First-principles data

formula  symmetry  case  theory  remark  result
Ba$_{2}$GeS$_{4}$  Ama2  -  r²SCAN-L  -  E$_{form}$ -1.63 eV atom⁻¹
AgAuSe  P2$_{1}$/m  -  PBEsol  -  mean atomic volume 23.4 Å³ per atom
CaMgBiCl  R$\bar{3}$m  -  rVV10  without LO-TO splitting  highest phonon wavenumber at q = 0 (without LO–TO splitting) 240 cm-1
CoNbO$_{3}$  R$\bar{3}$  -  r2SCAN  not the ground state; doubtful  hole effective mass (harmonic mean over directions) 2.874 m_e
Mg$_{2}$Sn$_{2}$Se$_{3}$Te  Cm  -  r2SCAN  without LO-TO splitting  highest phonon wavenumber at q = 0 (without LO–TO splitting) 239 cm-1
WMoRuPt  Ama2  -  HSE06  -  theoretical electronic band gap 0.00 eV
Mg$_{2}$YAg$_{3}$  P4/mmm  fixed Mg$_{2}$YPd$_{3}$ cell  r2SCAN  -  electronic DOS in a window of about ±0.2 eV centered on the Fermi energy 0.494 states/eV per atom; ħω_p (directional average) 6.170 eV; bare in-plane plasma frequency ω$_{p}$,ab 6.521 eV; c-axis unscreened plasma energy 5.399 eV; ρ × λ (directional average) 11.09 10⁻¹⁶ Ω m²; in-plane ρ$_{0}$ × λ (⊥ c) 10.37 10⁻¹⁶ Ω m²
Sn$_{3}$Ge$_{2}$Pb$_{7}$  Cm  -  PBEsol  -  theoretical electronic band gap 0.00 eV